Simulation summary

We ran rev-vdW-DF2 on the reaction CH3C(O)CHCHCHCHCH* → CH2C(O)CHCHCHCHCH* + H* on Mo(110) (remark: not checked against measurements) and found that its reaction energy E_rxn, non-interacting separate adsorbates is -0.58 eV. When the elementary step MoOCl2* + * → MoCl2* + O* on Mo5Si3(110) with Si termination is calculated with harmonic transition-state theory on RPBE//rev-vdW-DF2, the base-10 logarithm of the forward reaction rate constant in s⁻¹ at 200 °C is 4.5, the base-10 logarithm of the forward reaction rate constant in s⁻¹ at 300 °C is 6.0, the base-10 logarithm of the forward reaction rate constant in s⁻¹ at 400 °C is 7.1 and the 300 °C reverse rate constant per site at unit coverages, log10(k/s⁻¹) is 0.7. We ran r2SCAN+rVV10 on HF/MgO(100) (5.7 molecules nm⁻² adsorbed on the clean surface) (1.41 nm² surface cell) (remark: a rebuilt layer, which a real surface needn't reach) and found that its mean net atomic charge (Bader) of added H with 1 O neighbours is 0.59 e and its r(H-O), average bond length for added H atoms bonded to 1 O is 0.958 angstrom. We ran r2SCAN ΔSCF on r2SCAN+rVV10 geometries on a surface O atom (bonded to H and Zr; accepting an H bond from O; 0.4 Å above the adsorbate-free surface's top heavy atom) beside intact adsorbed acetic acid on hydroxyl-covered monoclinic ZrO2(-111) with a bridging OH density of 4.5 × 10¹⁴ cm⁻² (adsorption density 0.75 nm⁻²) (remark: its lab check passed, but had no case like this; at best metastable, as a reacted form is lower; a bond of the surface opens) and found that its O 1s BE (vs. E_vac of the adsorbate-free surface, one-point calibration to experiment) is 536.42 eV, its O 1s binding energy shift relative to the substrate peak is 1.76 eV, its O 1s core-level shift excluding final-state screening, relative to the same line of the substrate is 0.47 eV and its final-state term of ΔE_B(O 1s) relative to the substrate peak is 1.29 eV. We ran transition-state theory on rev-vdW-DF2//r2SCAN+rVV10 on dichlorobis(cyclopentadienyl)hafnium adsorbed on Cu2O(100) surface bearing 5.6 bridging OH groups per nm², representing the native oxide of copper (1.43 nm² supercell) (remark: not checked against measurements) and found that its activation energy of non-dissociative desorption at 250 °C (Arrhenius) is 0.83 eV, its log10 of the molecular desorption rate constant in s⁻¹ at 150 °C is 8.6, its log10 of the molecular desorption rate constant in s⁻¹ at 250 °C is 10.5, its log10 of the molecular desorption rate constant in s⁻¹ at 350 °C is 11.8 and its log10 of the molecular desorption rate constant in s⁻¹ at 450 °C is 12.7. We ran r2SCAN+rVV10 on the reaction F(g) → F(surface) on initially bare Al(100), after adsorbing 12.6 F per nm² (1.27 nm² cell) (remark: this method missed its lab check; a rebuilt layer, which a real surface needn't reach) and found that its cumulative average reaction energy up to this coverage, starting from zero is -5.75 eV. We ran RPBE + defect scattering theory on off-center Cl on Pt's site in PtSi (Pnma) (remark: not checked against measurements; the crystal distorts easily, so it may depend on the cell; may depend on the cell's size; another form has nearly the same energy) and found that its orientationally averaged specific residual resistivity (dilute limit) is 52.7 μΩ cm per at.%. When the Be_In defect in GaInO4Zn (R3m) is calculated with r2SCAN meta-GGA, the unpaired-electron count n_unp at a net charge of +3 is 0.0, the unpaired-electron count n_unp at a net charge of +2 is 1, the unpaired-electron count n_unp at a net charge of +1 is 0.0, the unpaired-electron count n_unp at a net charge of 0 is 1, the unpaired-electron count n_unp at a net charge of -1 is 0.0 and the m_loc(Be), q = +2, PAW-sphere projection is -0.01 μB.